Simulation summary

CrIr$_{3}$Rh$_{2}$ (space group Amm2, #38)
functional: MACE-MPA-0 (machine-learned potential)
bulk modulus: 314 GPa

VFeCoPd (space group Pmmm, #47)
functional: DFT (PBEsol)
remark: doubtful
isotropic Poisson ratio (VRH): 0.252
longitudinal wave velocity of the polycrystalline aggregate: 6.406 km s⁻¹
aggregate shear-wave velocity V$_{S}$: 3.688 km s⁻¹
Debye temperature derived from elastic moduli: 532.1 K

Ga$_{7}$AlTeSe$_{7}$ (space group P3m1, #156)
functional: BEEF-vdW
remark: doubtful: it includes the strain energy of another functional's geometry
enthalpy of formation: -0.56 eV atom⁻¹

CsMnCl3 (space group Pm-3m), +3% biaxial strain in the (001) plane, other dimensions held
functional: HLE17
highest spin magnetic moment among all atomic sites: 4.604 μ_B

Ti$_{5}$Au (space group P4/mmm, #123)
functional: hybrid DFT (HSE06)
cell volume per atom: 17.1 A^3/atom

Hf$_{3}$Ta$_{2}$RuN$_{6}$ (space group P3m1, #156)
functional: SevenNet-l3i5 (machine-learned potential)
remark: without LO-TO splitting
maximum zone-center phonon frequency (no LO-TO splitting): 737 1/cm

Ti$_{5}$W$_{4}$ (space group I4/mmm, #139)
functional: PET-OMAD-S (machine-learned potential)
enthalpy of formation: 0.00 eV atom⁻¹

Cd4ZnS5 (space group R3m), +0.8% biaxial strain in the (0001) plane
functional: vdW-DF2
direction-averaged hole mass m$_{h}$ (harmonic mean): 0.330 m_e

TiTa$_{5}$NiPt (space group Pmm2, #25)
functional: DFT (r2SCAN)
cell volume per atom: 16.5 A^3/atom

PuNi5 (space group P6/mmm), +1% biaxial strain in the (0001) plane
functional: DFT (PBEsol)
remark: doubtful
net magnetization: 0.51 μB per atom

Cd$_{2}$Mn$_{2}$SSe$_{3}$ (space group P1, #1), ε_[001] = +1.2%, uniaxial
functional: AK13
electron effective mass: 0.38 m_e

CaPd$_{2}$SiP (space group I4mm, #107)
functional: DFT (r2SCAN)
N(E) within ~0.2 eV of E$_{F}$: 0.414 states/eV per atom

Rb$_{2}$Cu$_{2}$STe (space group Amm2, #38), ε_[010] = +1.5%, uniaxial
functional: hybrid DFT (HSE06)
longest Te bond length in the first coordination shell: 2.454 angstrom

Y$_{2}$SnC (space group P6$_{3}$/mmc, #194), ε_[11$\bar{2}$0] = -3.6%, uniaxial
functional: LDA (VWN)
N(E) within ~0.2 eV of E$_{F}$: 0.399 states/eV per atom

AlB2-type YSi$_{2}$, ε_[0001] = -2%, uniaxial
functional: DFT (r2SCAN)
mean transverse strain ε$_{trans}$: 0.442 %

Hf$_{4}$Mo (space group R$\bar{3}$m, #166)
functional: HSEsol
theoretical band gap: 0.00 eV